First-principles data

Al3NO3 (No. 166) by PET-OMAD-S (machine-learned potential) => directionally averaged lattice thermal conductivity κL at 300 K 37.22 W m-1 K-1, basal-plane (⊥ c) lattice thermal conductivity at T = 300 K 34.67 W m-1 K-1, lattice thermal conductivity parallel to c (300 K) 42.32 W m-1 K-1, average lattice thermal conductivity of the isotopically pure crystal at 300 K 37.26 W m-1 K-1
potassium thallium lead chloride KTlPb2Cl6 (No. 146) by LDA (remark: doubtful: it relaxed to a cell whose proportions differ from the given one's by over 8%) => mean atomic volume 30 Å^3/atom
intermetallic TaV4 (No. 87) by PBEsol => B0 196 GPa
intermetallic FeAu (No. 129) by r2SCAN (remark: without LO-TO splitting) => top zone-centre optical mode 221 cm-1